{"formula": "the reactant complex of the gas-phase oxidative addition CoCp(CO) + N2H4 → Co(NH2)2Cp(CO)", "case": "triplet", "xc": "ωB97M-V//ωB97X-D3(BJ)", "remark": "not checked against measurements", "enthalpy at 298 K with respect to the infinitely separated reactants [kJ mol⁻¹]": -60.7}
{"formula": "a single Ir adatom at an A step (with a square microfacet) of Ir(111)", "xc": "transition-state theory on r²SCAN+rVV10", "remark": "this method missed its lab check on barriers", "hopping rate per path along the step edge, at its foot, at 25 °C [s⁻¹]": 5.8e-09, "hopping rate per path along the step edge, at its foot, at 100 °C [s⁻¹]": 9e-05, "hopping rate per path along the step edge, at its foot, at 250 °C [s⁻¹]": 5.4, "hopping rate per path along the step edge, at its foot, at 400 °C [s⁻¹]": 2400}
{"formula": "aqueous cleavage of the Si-O bond of Si-OH at a corner of the cage Si4O6, whose other corners bear H (a cluster model of SiO2) by H3PO4", "case": "3 further explicit waters, etchant at 1 mol/L, associative path", "xc": "r²SCAN-D4/SMD//B3LYP-D4", "remark": "this method missed its lab check; in ωB97M-V/SMD it lies below a neighboring minimum, so is no barrier from that side", "ΔG_TS1 relative to the sum of the isolated reactants (Si–O bond making, T = 25 °C) [kJ mol⁻¹]": 32.1}
{"formula": "amorphous Ga-Zn oxide (Ga:Zn = 1:1)", "case": "Ga atom (neighbours O at 1.83, 1.83, 1.90 and 1.90 Å; nearest metal Zn at 3.07 Å; 7.18 Å from the defect) at an O vacancy holding one H (charge 0; as H on metal; the missing O was bonded to 1 Ga and 3 Zn; nearest metals Zn at 2.0 Å, Zn at 2.0 Å, Ga at 2.0 Å, Zn at 2.1 Å and Zn at 3.6 Å)", "xc": "LAK on r²SCAN geometries", "remark": "a learned potential made the glass; this form is never the stable one in HSE06", "s-channel spin population in the atom's projector augmented-wave sphere [electrons]": 0.005, "p-electron spin moment of the atom within its PAW sphere [electrons]": 0.005, "d-projected spin population within the atomic PAW sphere [electrons]": 0.001}
{"formula": "H2O + GeH(OH)(GeH3)2 reaction yielding H2 + Ge(OH)2(GeH3)2 in water", "case": "undissociated molecules at 1 mol/L in pure water, no explicit solvent", "xc": "ωB97M-V/SMD//B3LYP-D4", "remark": "checked against only a few measurements", "free energy of reaction ΔGr (T = 25 °C) [kJ mol⁻¹]": -18.6, "ΔE_rxn (electronic) [kJ mol⁻¹]": -5.8}
{"formula": "electron ionization of gaseous W(CO)3(N2) with neutral loss of W(CO)3 to leave N2⁺ and 2 free electrons", "xc": "PBE0-D3(BJ)//ωB97X-D3(BJ)", "remark": "not checked against measurements", "Eth (thermochemical, 0 K) [eV]": 16.87}
{"formula": "amorphous HfO2 with 6.7 OH per nm²", "case": "(cyclopentadienyl)tris(dimethylamido)hafnium adsorbed on a full inhibitor layer of acetic acid (bound by AcOH + OH* → C2H3O2* + H2O; 6.7 per nm²), less one molecule per cell,, 1.19 nm² cell", "xc": "HSE06-D3(BJ)//r²SCAN+rVV10", "remark": "not checked against measurements; a better pose may have been missed; one patch of a glass that a learned potential made", "molecular adsorption energy (negative if bound) [eV]": -0.82}
{"formula": "Ba5Ga5Sn", "sg": "P-6m2", "case": "r2SCAN structure", "xc": "HSE", "ballistic-limit conductance per cross-sectional area, current crossing the (0001) plane [×10¹⁵ S/m²]": 0.160, "ballistic-limit conductance per cross-sectional area, current crossing the (10-10) plane [×10¹⁵ S/m²]": 0.189, "ballistic-limit conductance per cross-sectional area, current crossing the (11-20) plane [×10¹⁵ S/m²]": 0.201, "ballistic-limit conductance per cross-sectional area, current crossing the (10-11) plane [×10¹⁵ S/m²]": 0.199}
{"formula": "hydroxyl-terminated bixbyite Y2O3(111) with 3.1 bridging OH groups per square nanometer", "case": "O atom (in ClMoO2; bonded to Mo, and to Y of the surface; one of 2 alike) of the adsorbed product of the step O-H* + MoO2Cl2 → O-MoO2Cl* + HCl, coverage 0.52 per nm²", "xc": "r²SCAN on r²SCAN+rVV10 geometries", "remark": "the product may have lower forms; less sure, as electrons probably drifted into a level that the hole pulls down", "final-state Bader charge of O, including the core-hole charge [e]": -0.63, "screening electrons gained by the adsorbate with the core hole (Bader count, which overstates charge transfer)": 0.38}
{"formula": "dissociative electron capture by gaseous IrCl2Br to give IrClBr⁻ and atomic chlorine", "xc": "ωB97M-V//ωB97X-D3(BJ)", "remark": "not checked against measurements", "Eth (thermochemical, 0 K) [eV]": -0.70}
{"formula": "Ruddlesden-Popper Ca2HfO4", "case": "stress-free, space group Pbca", "xc": "GGA-PBEsol", "remark": "not checked against measurements", "lowest Γ-point optical phonon frequency (28-atom cell, no LO-TO splitting) [1/cm]": 65, "frequency of the highest zone-center optical mode (28 atoms per cell, no LO/TO splitting) [1/cm]": 753}
{"formula": "SiBr2I adsorbed on Si-terminated TiSi(210) (axes b < c < a)", "xc": "rev-vdW-DF2", "remark": "this method missed its lab check; some starts fell apart, so it may be short-lived", "E_form using HBr, SiH4, HI and H2 gases as references [eV]": -4.32}
{"formula": "gas-phase reaction PH2Cl → PH + HCl", "xc": "transition-state theory on CCSD(T)//ωB97M-V", "remark": "not checked against measurements; the products need a change of spin", "log10(k∞/s⁻¹) at 200 °C": -17.6, "log10(k∞/s⁻¹) at 300 °C": -12.0, "log10(k∞/s⁻¹) at 400 °C": -8.1}
{"formula": "HfIr3B4", "sg": "P6_3/m", "case": "r2SCAN structure", "xc": "LAK + Boltzmann transport with a constant relaxation time", "remark": "the same calculation in r2SCAN missed its lab check on Hall coefficients for a constant mean free path; so anisotropic that a polycrystal's value can lie far from the mean", "weak-field ordinary Hall coefficient at 295 K with the magnetic field along the a axis [×10⁻¹⁰ m³/C]": -6.30, "low-field ordinary Hall coefficient RH at 295 K for B ∥ c [×10⁻¹⁰ m³/C]": 0.163, "direction-averaged ordinary low-field Hall coefficient RH at 295 K (negative for electrons) [×10⁻¹⁰ m³/C]": -4.15}
{"formula": "regular Si-Si bond with added 2 F near the interface of SiO2 on Si(001) (model 3)", "case": "1.6 Å into the Si from interface 1", "xc": "r²SCAN", "remark": "one site in one model; not checked against measurements", "binding energy (positive if bound) relative to 2 separate atoms of interstitial F 8.1 Å into the Si (Fermi level at the VBM of Si) [eV]": 3.11, "binding energy (positive if bound) relative to 2 separate atoms of interstitial F 8.1 Å into the Si (Fermi level at mid-gap of Si) [eV]": 3.87, "binding energy (positive if bound) relative to 2 separate atoms of interstitial F 8.1 Å into the Si (Fermi level at the CBM of Si) [eV]": 4.23}
{"formula": "gas-phase reaction Ti(C5Me5)(OtBu)3 → Ti(C5Me5)(OH)(OtBu)2 + Me2C=CH2", "xc": "transition-state theory on PBE0-D3(BJ)", "remark": "not checked against measurements", "log10(k∞/s⁻¹) at 200 °C": -11.7, "log10(k∞/s⁻¹) at 300 °C": -7.2, "log10(k∞/s⁻¹) at 400 °C": -4.1}
{"formula": "the reactant complex of the gas-phase ligand exchange MoH2Cp2 + Al(CH3)3 → MoH(CH3)Cp2 + AlH(CH3)2", "case": "singlet", "xc": "PBE0-D3(BJ)//ωB97X-D3(BJ)", "remark": "not checked against measurements", "enthalpy at 298 K with respect to the infinitely separated reactants [kJ mol⁻¹]": -74.1}
{"formula": "gas-phase reaction VBr → V + Br", "xc": "PBE0-D3(BJ)", "remark": "a ground state's spin is unsure", "DH_298 (bond dissociation enthalpy) [kJ mol⁻¹]": 398.2, "ΔS(298 K, 1 bar) for the reaction [J/(mol K)]": 91}
{"formula": "hexagonal GaN", "case": "V_{N}-Fe_{Ga} complex, charge 0, spin 2, about Cs symmetry", "xc": "PBEsol on HSE06 geometries", "integrated spin density summed over all Fe sites [electrons]": 3.44, "integrated spin density summed over all Ga sites [electrons]": 0.11, "integrated spin density summed over all N sites [electrons]": 0.46}
{"formula": "2H-MoS2", "sg": "P63/mmc", "case": "C on S's site next to a vacancy of S, 2H polytype, at the measured lattice, charge -2, C3v symmetry", "xc": "RPBE", "average C–Mo bond length over 3 bonds to the defect C [Å]": 1.975}
{"formula": "free-standing brookite TiO2(100) slab with 6 cation layers", "case": "indexed on a 9.2 × 5.4 × 5.1 Å cell, with 3 HF taken up on each face per 28 Å² cell", "xc": "r²SCAN+rVV10", "remark": "not checked against measurements; these methods wrongly put other TiO2 phases below rutile", "total energy minus the energies of bulk rutile (P42/mnm) and isolated HF at 0 K [meV per cation]": -337.2, "parent-crystal energy referenced to the bulk P42/mnm rutile phase [meV per cation]": -15.8}
{"formula": "Ti at the Ru/TiN coincidence phase boundary, (0001) plane of Ru against the N-terminated (111) plane of TiN", "case": "one solute atom per 1.01 nm², matched at 16:13 surface cells, rotated by 13.9°, TiN strained by 0.3% and 0.3%", "xc": "r²SCAN", "remark": "not checked against measurements; an idealized interface, with no sites tried inside the TiN", "minimum segregation energy over all sites, relative to a substitutional site in bulk Ru (negative if bound) [eV]": -2.16}
{"formula": "m-phase Hf0.5Zr0.5O2 (P21/c) containing lanthanum at 3.12% and tantalum at 3.12% of all cations", "case": "stress-free, one quasi-random Hf15Zr15LaTaO64 cell", "xc": "r²SCAN+rVV10", "remark": "not checked against measurements", "ΔE relative to the polar Pca2_1 phase [meV per formula unit]": -29.8}
{"formula": "Be-Hf co-doped wurtzite GaN with 25% Be and 25% Hf on the cation sites", "case": "stress-free, one quasi-random Ga24Be12Hf12N48 cell, single domain", "xc": "LDA", "remark": "not checked against measurements", "e33 [C/m2]": 1.69, "e31 [C/m2]": -0.46, "e15 [C/m2]": -0.16, "effective e31 of a clamped film [C/m2]": -1.28}